We ran HSE06-D3(BJ)//r²SCAN+rVV10 on the etch step HCl(g) → Cl (on 1 Al) + H (on 1 O) (HCl splitting its H-Cl bond, starting over Al and O) on a-Al2O3 surface at a coverage of 7.2 F nm⁻² (cell area 1.11 nm²) (remark: a surface atom is also pulled from its site; one patch of a glass that a learned potential made; the product has a lower form; the surface is metastable, as it has a lower form) and found that its calculated band gap of the thin slab with adsorbed products, including surface states is 5.51 eV. We ran r²SCAN with semicore states on a Zn atom (bonded to 4 O at 1.94 to 2.00 Å) (the lower in coupling of 2 such) in amorphous multicomponent oxide with In, Ga and Zn cations in a mole ratio of 3:1:2 (quenched structure 2, no defects) (remark: such values missed their lab check; a learned potential made the glass) and found that its QCC C_Q for Zn-67 is 6.6 MHz. We ran a collision-limit estimate on ωB97M-V//PBE0-D3(BJ) on the gas-phase reaction CoCp(C2Me2)(CO) → CoCp(C2Me2) + CO (C2Me2: 2-butyne) (remark: not checked against measurements; unsure, as CCSD(T) disagrees; a ground state's spin is unsure) and found that its common logarithm of an upper bound on the high-pressure-limit rate constant in s⁻¹ at 200 °C is 12.7. We ran RPBE ΔSCF on r²SCAN+rVV10 geometries on a C atom (bonded to 2 H, C and Al; one of 3 alike) of intact adsorbed AlEt3 on 0.25 ML O(fcc)/Ir(111)-(2×2) (surface concentration Γ = 0.98 nm⁻²) (remark: its lab check passed, but had no case like this; at best metastable, as a reacted form is lower) and found that its C 1s core-level binding energy (CLBE, Fermi-level reference, aligned to one measured peak) is 282.66 eV. When Rh(100) slab, initially bare, with O surface coverage of 13.9 atoms per square nanometre (1.15 nm² supercell) is calculated with r²SCAN+rVV10 (remark: a rebuilt layer, which a real surface needn't reach; from a provisional projection; its electronic state is in doubt), the initial-state average ICOHP of the back bonds to Rh left unbroken, for surface Rh that gains 3 added O neighbors is -1.35 eV and the avg. ICOHP (Rh–Rh back bonds, intact), after modification, surface Rh bound to 3 added O is -0.90 eV. We ran scalar-relativistic LDA on a free Zr⁰ atom (energetically lowest solution found without spin restriction) and found that its net number of unpaired spins is 2. We ran LAK on r²SCAN geometries on an O atom (bonded to 2 In and 1 Ga; to 1 In, 1 Ga and 1 Zn without the defect; 2.78 Å from the defect) at interstitial H (charge +1; as a hydroxyl; nearest metals Ga at 2.5 Å, Ga at 2.5 Å, In at 2.6 Å, Ga at 2.9 Å and Ga at 3.3 Å) in amorphous multicomponent oxide with In, Ga and Zn cations in a mole ratio of 1:2:1 (remark: such values missed their lab check; a learned potential made the glass) and found that its C_Q(¹⁷O) is 5.25 MHz. When oxygen vacancy in amorphous Ga–Zn–O (Ga:Zn = 1:1) (site-averaged (3 sites), O site coordinated by 2 Ga + 2 Zn, E_F = E_CBM, reference ½O2) is calculated with HSE06 (remark: a learned potential made the glass; not checked against measurements), the formation energy of the defect in the 0 charge state is 4.00 eV. We ran a collision-limit estimate on CCSD(T)//PBE0-D3(BJ) on the gas-phase reaction IrCp(vtms)(CO) → IrCp(vtms) + CO (vtms: vinyltrimethylsilane) (remark: not checked against measurements) and found that its common logarithm of an upper bound on the high-pressure-limit rate constant in s⁻¹ at 200 °C is -5.3, its common logarithm of an upper bound on the high-pressure-limit rate constant in s⁻¹ at 300 °C is -1.3 and its common logarithm of an upper bound on the high-pressure-limit rate constant in s⁻¹ at 400 °C is 1.5. We ran ωB97M(2)//PBE0-D3(BJ) on gaseous RhHI2 (remark: a ground state's spin is unsure) and found that its relative energy of the triplet state (singlet = 0) is 24.2 kJ mol⁻¹. When a free-standing ZrO2 slab (parent phase: non-polar orthorhombic Pbcn, orientation: (111), cation layers: 5) (O exchanged for NH on both surfaces at 2 per 48 Å² each, indexed to lattice parameters 5.0, 5.6 and 5.2 Å) is calculated with PBEsol on r²SCAN+rVV10 geometries (remark: not checked against measurements), the bulk energy difference ΔE, parent phase minus monoclinic (P21/c) phase is 159.5 meV per cation. We ran r²SCAN+rVV10 on In/Nb co-substituted ZrO2 (monoclinic, P21/c) with cation fractions of 3.12% and 3.12%, respectively (unstressed, disorder represented by a single Zr30InNbO64 quasirandom cell) (remark: not checked against measurements) and found that its calculated energy band gap (counting any defect levels) is 3.53 eV. We ran ωB97X-D3(BJ) on gaseous RuH2(CO)2⁺ (doublet, rearranged, cation of: dicarbonyldihydridoruthenium) and found that its vibrational zero-point energy is 0.866 eV, its lowest harmonic vibrational wavenumber is 84 cm-1 and its highest normal-mode frequency (harmonic) is 2482 cm-1. We ran r2SCAN on Al at the Ti position next to a vacancy on the O sublattice in anatase TiO2 (most favourable atomic arrangement for each defect charge) (remark: the supercell may bias an open shell's anisotropy; not checked against measurements) and found that its lowest principal value of the force dipole tensor at defect charge q = +2, Fermi level at the top of the valence band (positive when it dilates the crystal) is -0.5 eV, its intermediate principal value of the force dipole tensor (elastic dipole, positive for dilation of the crystal) in the +2 charge state, E_F at the valence band top is 7.1 eV and its highest elastic dipole principal value for the defect with charge +2, Fermi level at the top of the valence band (expansion positive) is 9.3 eV. We ran r²SCAN molecular dynamics on the recoil ejection of O from the surface of initially bare TiN(100), then modified (N replaced by O: 2.8 per nm²) (O atom 0.14 Å below the topmost atom, with 5 O-Ti bonds to the surface, 9.485 eV recoil along the outward surface normal, 0.71 nm² cell, 0 K, single trajectory) and found that its F_restoring on O at t = 49.74 fs is 0.67 eV/Å and its F_restoring on O at t = 62.43 fs is 0.41 eV/Å. When Hf substituting for one Mo atom at a depth of 2.4 Å in Si-terminated hexagonal MoSi2(10-11) is calculated with RPBE on rescaled rev-vdW-DF2 geometries (remark: the same calculation in rev-vdW-DF2 missed its lab check on pure metals), the E_f(Hf_Mo) with respect to solid Hf and Mo is 0.53 eV and the E_seg (vs. equivalent site 4.6 Å deep, negative when this site is preferred) is 0.21 eV.